Al-Zr-La-Sc-O glass (cation ratio Al:Zr:La:Sc = 37:33:19:11) / r2SCAN+rVV10 (remark: a learned potential made the glass) / gravimetric density: 4.780 g/cm³ / Young's modulus of elasticity: 116 GPa / mean coordination of the cations: 5.75 / mean bond length: 2.121 Å / formation energy: -3.55 eV/atom
Zr11.2Si9.4Hf8.6Y8.2O46.3N16.3 glass / r2SCAN+rVV10 (remark: a learned potential made the glass) / gravimetric density: 5.758 g/cm³ / Young's modulus of elasticity: 121 GPa / mean coordination of the cations: 5.64 / mean bond length: 2.103 Å / formation energy: -3.00 eV/atom
La-Hf-Lu-Zr-O glass (cation ratio La:Hf:Lu:Zr = 50:24:13:13) / r2SCAN+rVV10 (remark: a learned potential made the glass) / gravimetric density: 7.143 g/cm³ / Young's modulus of elasticity: 99.1 GPa / mean coordination of the cations: 6.42 / mean bond length: 2.320 Å / formation energy: -3.73 eV/atom
Al-Si-Ti-Hf-O glass (cation ratio Al:Si:Ti:Hf = 49:26:13:12) / r2SCAN+rVV10 (remark: a learned potential made the glass) / gravimetric density: 3.834 g/cm³ / Young's modulus of elasticity: 115 GPa / mean coordination of the cations: 4.71 / mean bond length: 1.837 Å / formation energy: -3.19 eV/atom
Hf31.9Y4.8O48.1N15.2 glass / r2SCAN+rVV10 (remark: a learned potential made the glass) / gravimetric density: 9.289 g/cm³ / Young's modulus of elasticity: 158 GPa / mean coordination of the cations: 6.17 / mean bond length: 2.151 Å / formation energy: -3.23 eV/atom
iron-tantalum-boron glass (79 at.% Fe, 9 at.% Ta and 12 at.% B) / DFT-r2SCAN (remark: a learned potential made the glass) / gravimetric density: 8.770 g/cm³ / mean number of nearest neighbours: 12.4 / mean bond length: 2.558 Å / formation energy: 0.0761 eV/atom
La-Si-Ti-Zr-O glass (cation ratio La:Si:Ti:Zr = 41:25:25:9) / r2SCAN+rVV10 (remark: a learned potential made the glass) / gravimetric density: 4.871 g/cm³ / Young's modulus of elasticity: 91.4 GPa / mean coordination of the cations: 6.03 / mean bond length: 2.207 Å / formation energy: -3.49 eV/atom
Zn-Si-Sn-Al-O glass (cation ratio Zn:Si:Sn:Al = 45:28:15:12) / r2SCAN+rVV10 (remark: a learned potential made the glass) / gravimetric density: 4.474 g/cm³ / Young's modulus of elasticity: 99.6 GPa / mean coordination of the cations: 4.49 / mean bond length: 1.896 Å / formation energy: -2.26 eV/atom
Hf-Al-La-Ti-O glass (cation ratio Hf:Al:La:Ti = 39:21:20:20) / r2SCAN+rVV10 (remark: a learned potential made the glass) / gravimetric density: 6.619 g/cm³ / Young's modulus of elasticity: 135 GPa / mean coordination of the cations: 6.07 / mean bond length: 2.134 Å / formation energy: -3.58 eV/atom
ITZO glass (In:Zn:Sn = 65:20:15) / r2SCAN+rVV10 (remark: a learned potential made the glass) / gravimetric density: 6.599 g/cm³ / Young's modulus of elasticity: 108 GPa / mean coordination of the cations: 5.36 / mean bond length: 2.114 Å / formation energy: -1.74 eV/atom
iron-silicon-boron glass (72 at.% Fe, 14 at.% Si and 14 at.% B) / DFT-r2SCAN (remark: a learned potential made the glass) / gravimetric density: 6.957 g/cm³ / mean number of nearest neighbours: 12.2 / mean bond length: 2.498 Å / formation energy: -0.0460 eV/atom
Ta-Bi-O glass (cation ratio Ta:Bi = 57:43) / r2SCAN+rVV10 (remark: a learned potential made the glass) / gravimetric density: 8.286 g/cm³ / Young's modulus of elasticity: 69.7 GPa / mean coordination of the cations: 5.78 / mean bond length: 2.132 Å / formation energy: -2.46 eV/atom